Cu2HgSiSeS3 (Cm)
functional: r2SCAN meta-GGA
highest polar longitudinal frequency: 509 cm-1